Calculated properties

The (110) surface of galena (PbS) in Fm-3m (6.4 Å film) was studied in DFT-PBE, where its work function equals 4.27 eV. Measurements on PbS (Fm-3m) find a work function of 4.8 eV.
CoRhAl (11-20) in P3m1 (t_film = 5.4 Å) was studied in AM05, where its work function equals 4.23 eV.
Within DFT-PBE, the (100) surface of TaNbC2 in C2/m (6.3 Å film) is found to have a work function of 4.01 eV.
NaCl-type LuBi (001) (t_film = 12.4 Å) was studied in revPBE, where its work function equals 3.76 eV.
Within DFT-PBEsol, a slab cut parallel to the (10-10) plane of Ta₂C (slab thickness of about 8 Å) is found to have a work function of 3.78 eV.
Within DFT-r2SCAN, TaNb₂CN₂ (010) in Imm2 (t_film = 6.6 Å) is found to have a work function of 3.08 eV.
Within DFT-PBE, ScAgGe (10-10) in P-62m (t_film = 9.8 Å) is found to have a work function of 4.06 eV.
MnSn₂ (101) in I4/mcm (t_film = 6.2 Å) was studied in DFT-PBE, where its work function equals 4.30 eV.
Within DFT (LDA), a 2D form of Hf₂TeSe₃ in P-3m1 (1 layer thick) is found to have a work function of 5.22 eV.
Within DFT-PBEsol, the (110) surface of W in Im-3m (8.9 Å film) is found to have a work function of 4.90 eV. In the lab, the (110) surface of W (Im-3m) shows a work function of 5.44 eV (single crystal, (110) face, measured with Sr atomic beam, hot surface, surface ionisation).
Within DFT-PBE, the (100) surface of Co3Ag in I4/mmm (3.7 Å film) is found to have a work function of 4.46 eV.
The (010) surface of TiPtSi in Pnma (5.7 Å film) was studied in DFT-r2SCAN, where its work function equals 4.66 eV.